Simulation summary

Compound & Symmetry & System & Functional & Remark & VBM depth below vacuum [eV] & experiment \\
\hline
sinoite (Si2N2O) & - & (0 1 0) facet, 8.3 Å film & PBE0@PBE & - & 7.87 & - \\
Bi3SbSe3Te3 & Cm, No. 8 & 2D form, 2 layers & DFT-LDA & doubtful & 5.21 & - \\
Sb2STe2 & R3m, No. 160 & 2D form, 2 layers & PBE+D3(BJ) & doubtful & 4.21 & - \\
ZrTiO4 & Pmn2_1, No. 31 & (1 0 0) facet, 7.8 Å film & vdW-DF-C09 & - & 7.21 & - \\
β-GaS & P6_3/mmc, No. 194 & 2D form, 1 layer & PBE+D3(BJ) & - & 6.26 & GaS (P63/mmc): ionisation energy 6.5 eV \\
rutile HfO2 & - & (0 0 1) facet, 8.0 Å film & GGA-PBE & - & 5.19 & - \\
alpha-SnS & Pnma, No. 62 & 2D form, 2 layers & rVV10 & - & 4.72 & SnS (Pnma): ionisation energy 4.71 eV (single crystal, 300 K, XPS) \\
tetragonal LaOBiS2 & - & 2D form, 2 layers & DFT-LDA & - & 5.39 & - \\
ZnWO4 & C2/c, No. 15 & 2D form, 2 layers & r²SCAN0 & - & 9.34 & - \\
Al2PAs & R3m, No. 160 & (11-20) facet, 4.0 Å film & GGA-PBE & - & 5.82 & - \\
Ag2ClBr & R-3m, No. 166 & (11-20) facet, 5.9 Å film & GGA-PBEsol & - & 5.45 & - \\
SnGe & F-43m & (110) surface, 4.4 Å film, hydrogen-capped & GGA-PBE & - & 4.95 & - \\
zinc-blende TaC & - & (1 1 0) facet, 6.8 Å film & rev-vdW-DF2 & - & 4.52 & - \\
BiSbSe2Te & R3m, No. 160 & 2D form, 2 layers & HSE & doubtful & 5.55 & - \\
MgPbSeTe & R3m, No. 160 & (11-20) facet, 6.4 Å film & DFT-LDA & - & 4.90 & - \\
In3TeSeS & Cm, No. 8 & 2D form, 2 layers & DFT-LDA & doubtful & 5.55 & - \\
Mo2Se3Te & Pmc21 & sheet, 2 layers & GGA-PBE & doubtful & 4.54 & - \\
PbTe & - & 2D form & GGA-PBEsol & - & 4.51 & - \\
β-Ga2O3 & C2/m & (100) surface, 6.0 Å film & PW91 & - & 7.08 & - \\
CdMnTe2 & P3m1 & (11-20) surface, 9.0 Å film & GGA-PBE & not the ground state & 4.82 & - \\
InOCl & Pmmn, No. 59 & 2D form, 2 layers & PBEsol+D3 & - & 7.68 & - \\
BiTeCl & P63mc & sheet, 2 layers & DFT-LDA & doubtful & 7.04 & - \\
rock-salt KCl & Fm-3m, No. 225 & (1 1 0) facet, 13.3 Å film & r²SCAN & - & 6.07 & KCl (Fm-3m): ionisation energy 8.72 eV (photoelectric threshold) \\
AlGaTeSe & - & 2D form & DFT-LDA & doubtful & 5.20 & - \\
CsI & - & (110) slab, about 10 Å thick, with Tl for the outermost Cs & GGA-PBEsol & - & 5.69 & - \\
CoCl2 & - & neutral Co-on-Cl antisite in a sheet, 36-atom cell & GGA-PBE & doubtful & 6.00 & - \\
MgGeN2 & P3m1 & (11-20) surface, 9.7 Å film & PBE+D3(BJ) & - & 4.60 & - \\
LiNbO3 & C2/c, No. 15 & (0 0 1) facet, 19.6 Å film & LAK & - & 6.57 & - \\
cuprite-type Ag2O & - & (1 1 1) facet, 5.4 Å film & PBE+D3(BJ) & - & 5.38 & - \\
Mg4ZnO5 & C2/m, No. 12 & (1 0 0) facet, 12.9 Å film & GGA-PBEsol & - & 4.31 & - \\
θ-Al2O3 & C2/m & (100) surface, 11.6 Å film & GGA-PBEsol & - & 7.07 & - \\
RbAu & Pm-3m & (110) surface, 17.8 Å film & GGA-PBE & - & 3.50 & - \\